Computed values

Within DFT-LDA, the (100) surface of Au3InSbBi (P21/m) (14.8 Å film) (remark: doubtful: it includes the strain energy of another functional's geometry) is found to have a surface energy γ of 0.6 J/m².